Relaxed structures from a DFT study of a free-standing (100) film of 8 cation layers cut from tetragonal (P42/nmc) Hf0.5Zr0.5O2; indexed on a 3.6 × 3.6 × 5.2 Å cell, Hf and Zr in alternate planes, with 2 × (O replaced by 2 F) on each face per 37 Å² cell

They can include metastable forms, forms that only their symmetry keeps from distorting, and reference structures, such as a clean host or a free molecule. Many lattices were held, and may come from another functional. Learned potentials proposed many of the starting structures, and made any amorphous part.

A film (8 F, 8 Hf, 28 O and 8 Zr atoms), relaxed in r2SCAN+rVV10:
52
Lattice="5.1805 0 0 0 7.1601 0 0 0 30.1" pbc="T T F"
F 2.834 0.015 7.006
F 2.808 3.573 6.982
F 3.994 1.79 8.771
Zr 2.406 3.577 8.825
F 3.973 5.382 8.765
Hf 2.417 7.155 8.845
O 1.424 1.774 8.92
O 1.422 5.38 8.916
O 3.629 0.015 10.509
Hf 5.147 1.786 10.533
O 3.617 3.575 10.523
O 0.985 3.567 10.649
Zr 5.16 5.366 10.55
O 0.995 0.007 10.664
O 4.133 1.794 12.336
O 1.543 5.354 12.347
Zr 2.578 0.001 12.353
O 1.547 1.8 12.368
Hf 2.589 3.574 12.356
O 4.122 5.375 12.359
Zr 0 1.8 14.135
O 1.048 3.59 14.145
O 3.626 3.575 14.127
Hf 0.001 5.353 14.128
O 1.041 7.14 14.127
O 3.641 0.021 14.151
O 1.563 1.757 15.921
O 4.149 5.341 15.901
O 1.545 5.385 15.941
Hf 2.584 7.142 15.892
O 4.148 1.853 15.958
Zr 2.608 3.583 15.976
O 3.659 7.128 17.637
Hf 0.033 1.766 17.705
O 1.026 3.547 17.67
Zr 5.177 5.346 17.724
O 3.623 3.696 17.799
O 1.085 7.156 17.769
O 4.09 1.726 19.415
Zr 2.64 7.137 19.422
O 1.517 1.783 19.532
O 1.597 5.296 19.527
Hf 2.647 3.5 19.64
O 4.184 5.595 19.582
F 0.945 7.091 21.124
O 3.95 3.567 21.188
Hf 0.126 5.121 21.248
F 3.49 0.313 21.323
Zr 0.027 1.9 21.26
O 1.301 3.515 21.341
F 4.968 5.595 23.041
F 5.164 1.6 23.118
